Computed values

| Formula | Symmetry | System | Method | Remark | Result |
|---|---|---|---|---|---|
| Co3Rh | R-3m | - | DFT-PBE | - | direction-averaged resistivity scaling figure of merit (ρ<sub>0λ</sub>) 5.741 10⁻¹⁶ Ω m²; ρ<sub>0λ</sub> within the basal plane 5.405 10⁻¹⁶ Ω m²; (ρλ)_c 6.556 10⁻¹⁶ Ω m² |
| InCuPt<sub>2</sub> | No. 123 | - | DFT-PBEsol | - | direction-averaged resistivity scaling figure of merit (ρ<sub>0λ</sub>) 15.38 10⁻¹⁶ Ω m²; ρ<sub>0λ</sub> within the basal plane 18.44 10⁻¹⁶ Ω m²; (ρλ)_c 11.54 10⁻¹⁶ Ω m²; Voigt-Reuss-Hill Poisson ratio ν<sub>VRH</sub> 0.341; polycrystalline longitudinal sound velocity 4.334 km s⁻¹; speed of sound (shear waves, polycrystal) 2.131 km s⁻¹ |
| vanadium diselenide | No. 164 | - | PBE+D3(BJ) | not the ground state | direction-averaged resistivity scaling figure of merit (ρ<sub>0λ</sub>) 15.82 10⁻¹⁶ Ω m²; ρ<sub>0λ</sub> within the basal plane 12.24 10⁻¹⁶ Ω m²; (ρλ)_c 38.04 10⁻¹⁶ Ω m² |
| Zr2CrCN2 | P-3m1 | - | DFT-PBE | - | direction-averaged resistivity scaling figure of merit (ρ<sub>0λ</sub>) 13.55 10⁻¹⁶ Ω m²; ρ<sub>0λ</sub> within the basal plane 13.14 10⁻¹⁶ Ω m²; (ρλ)_c 14.45 10⁻¹⁶ Ω m² |
| FePd | No. 166 | - | DFT-PBEsol | doubtful | direction-averaged resistivity scaling figure of merit (ρ<sub>0λ</sub>) 8.092 10⁻¹⁶ Ω m²; ρ<sub>0λ</sub> within the basal plane 6.870 10⁻¹⁶ Ω m² |
| Fe2PtNi | P3m1 | on the lattice of Ru2PtNi | DFT-PBE | - | direction-averaged resistivity scaling figure of merit (ρ<sub>0λ</sub>) 8.124 10⁻¹⁶ Ω m²; ρ<sub>0λ</sub> within the basal plane 6.446 10⁻¹⁶ Ω m²; (ρλ)_c 16.96 10⁻¹⁶ Ω m² |
| AlWN<sub>2</sub> | No. 156 | - | DFT-PBE | - | direction-averaged resistivity scaling figure of merit (ρ<sub>0λ</sub>) 12.02 10⁻¹⁶ Ω m²; ρ<sub>0λ</sub> within the basal plane 16.27 10⁻¹⁶ Ω m²; (ρλ)_c 7.899 10⁻¹⁶ Ω m²; Voigt-Reuss-Hill Poisson ratio ν<sub>VRH</sub> 0.312; polycrystalline longitudinal sound velocity 6.570 km s⁻¹; speed of sound (shear waves, polycrystal) 3.434 km s⁻¹ |
| Co<sub>2</sub>LaP<sub>2</sub> | No. 139 | using the LaCo<sub>2</sub>B<sub>2</sub> cell parameters | DFT-PBE | - | direction-averaged resistivity scaling figure of merit (ρ<sub>0λ</sub>) 10.79 10⁻¹⁶ Ω m²; ρ<sub>0λ</sub> within the basal plane 10.21 10⁻¹⁶ Ω m²; (ρλ)_c 12.16 10⁻¹⁶ Ω m² |
| Fe<sub>2</sub>Ni<sub>2</sub>Co | No. 139 | - | DFT-PBE | - | direction-averaged resistivity scaling figure of merit (ρ<sub>0λ</sub>) 9.810 10⁻¹⁶ Ω m²; ρ<sub>0λ</sub> within the basal plane 9.222 10⁻¹⁶ Ω m²; (ρλ)_c 11.25 10⁻¹⁶ Ω m² |
| MoTaSi2 | R-3m | - | DFT-PBE | - | direction-averaged resistivity scaling figure of merit (ρ<sub>0λ</sub>) 8.050 10⁻¹⁶ Ω m²; ρ<sub>0λ</sub> within the basal plane 8.131 10⁻¹⁶ Ω m²; (ρλ)_c 7.893 10⁻¹⁶ Ω m²; Voigt-Reuss-Hill Poisson ratio ν<sub>VRH</sub> 0.388; polycrystalline longitudinal sound velocity 5.111 km s⁻¹; speed of sound (shear waves, polycrystal) 2.190 km s⁻¹ |
| WSiC<sub>2</sub> | No. 156 | - | DFT-PBEsol | - | direction-averaged resistivity scaling figure of merit (ρ<sub>0λ</sub>) 17.21 10⁻¹⁶ Ω m²; ρ<sub>0λ</sub> within the basal plane 16.96 10⁻¹⁶ Ω m²; (ρλ)_c 17.71 10⁻¹⁶ Ω m²; Voigt-Reuss-Hill Poisson ratio ν<sub>VRH</sub> 0.295; polycrystalline longitudinal sound velocity 6.716 km s⁻¹; speed of sound (shear waves, polycrystal) 3.619 km s⁻¹ |
| PtNi | No. 187 | - | DFT-PBEsol | - | direction-averaged resistivity scaling figure of merit (ρ<sub>0λ</sub>) 5.526 10⁻¹⁶ Ω m²; ρ<sub>0λ</sub> within the basal plane 5.250 10⁻¹⁶ Ω m²; (ρλ)_c 6.178 10⁻¹⁶ Ω m² |
| ZnZr<sub>2</sub> | No. 139 | - | DFT-PBE | - | direction-averaged resistivity scaling figure of merit (ρ<sub>0λ</sub>) 10.35 10⁻¹⁶ Ω m²; ρ<sub>0λ</sub> within the basal plane 9.333 10⁻¹⁶ Ω m²; Voigt-Reuss-Hill Poisson ratio ν<sub>VRH</sub> 0.340; polycrystalline longitudinal sound velocity 4.652 km s⁻¹; speed of sound (shear waves, polycrystal) 2.289 km s⁻¹; θ<sub>D</sub>^el 279.5 K |
| NbSiC<sub>2</sub> | No. 156 | - | DFT-PBEsol | - | direction-averaged resistivity scaling figure of merit (ρ<sub>0λ</sub>) 10.22 10⁻¹⁶ Ω m²; ρ<sub>0λ</sub> within the basal plane 12.12 10⁻¹⁶ Ω m²; (ρλ)_c 7.776 10⁻¹⁶ Ω m²; Voigt-Reuss-Hill Poisson ratio ν<sub>VRH</sub> 0.308; polycrystalline longitudinal sound velocity 7.994 km s⁻¹; speed of sound (shear waves, polycrystal) 4.207 km s⁻¹ |
| Ag2CoAl | P3m1 | - | DFT-PBEsol | - | direction-averaged resistivity scaling figure of merit (ρ<sub>0λ</sub>) 10.61 10⁻¹⁶ Ω m²; ρ<sub>0λ</sub> within the basal plane 9.771 10⁻¹⁶ Ω m²; (ρλ)_c 12.83 10⁻¹⁶ Ω m² |
| CoAgAl | I4mm | - | DFT-PBEsol | - | direction-averaged resistivity scaling figure of merit (ρ<sub>0λ</sub>) 11.73 10⁻¹⁶ Ω m²; ρ<sub>0λ</sub> within the basal plane 11.51 10⁻¹⁶ Ω m²; (ρλ)_c 12.22 10⁻¹⁶ Ω m²; Voigt-Reuss-Hill Poisson ratio ν<sub>VRH</sub> 0.311; polycrystalline longitudinal sound velocity 5.407 km s⁻¹; speed of sound (shear waves, polycrystal) 2.834 km s⁻¹ |